DFT results

Ca2NiAl4Ge2 [I4/mmm] was studied in DFT-r2SCAN, where its Ge 4p orbital occupancy per atom equals 3.6 and its occupied Ge 4p band center relative to the Fermi level equals -2.97 eV.
Within r²SCAN+rVV10, Ba5Sb2O2 [P4/mmm] is found to have a shortest Ba–O bond length of 2.55 angstrom and a shortest Ba–Sb bond length of 3.51 angstrom.
Sc6PdC4 [Cmcm] was studied in DFT-r2SCAN, where its reflectivity (450 nm) equals 42 %, its reflectivity (550 nm) equals 49 %, its reflectivity (633 nm) equals 48 % and its reflectivity (650 nm) equals 47 %.
TaNb2W5 [I4/mmm] was studied in DFT-r2SCAN, where its imaginary part of the dielectric constant due to interband transitions at 3 eV equals 20 and its imaginary part of the dielectric constant due to interband transitions at 5 eV equals 24.
Within DFT-r2SCAN, LaZn2Sb2 [Cmcm] is found to have a heat of formation of -0.55 eV/atom.
ordered BeTe0.6Se0.4 [I-4m2] was studied in r²SCAN + spin-orbit coupling, where its band gap E_g including spin-orbit coupling (r2SCAN) equals 2.07 eV.
Within DFT-r2SCAN, Pd4AgZn5 [P4/mmm] is found to have a principal EFG component V_zz at the Ag site of 3.21 ×10²¹ V/m² and a η of the EFG at Ag of 0.00.
Within r²SCAN+rVV10, RbCeSe2 [P63/mmc] is found to have a heat of formation of -2.01 eV/atom.